DFT results

formula, system, method, remark, increase in infrared intensity per cell (equivalent single line of the same height) [km/mol]
"Si (001) (2×1 phase, H-capped elsewhere)", "gain peak (mostly the antisymmetric Si-H stretch of SiH3 bonded to Ge) in the infrared difference spectrum (after less before, reacting groups only, field normal to the surface, 20 cm-1 line width) of the step SiH3Cl(g) → SiH3* + Cl* (at the two atoms of one dimer (bare Ge and bare Ge)), 2.4 nm² surface cell", r2SCAN+rVV10, "not checked against measurements; this method's intensities are noisy on Si and Ge, and weak ones by twofold or more; the product may have lower forms", 12
amorphous SiO2 surface with 4.1 OH groups per nm², "gain peak (mostly the antisymmetric Si-O stretch of O bonded to two Si) in the infrared difference spectrum (after less before, reacting groups only, field normal to the surface, 20 cm-1 line width) of the step O-H* + SiMe3Cl → O-SiMe3* + HCl, 1.5 nm² surface cell", r2SCAN+rVV10, "not checked against measurements; one small patch, and a learned potential made the glass; the product may have lower forms", 230